## SrPa2O6 (Immm)
r2SCAN results
net spin moment: 0.0 μ_B/atom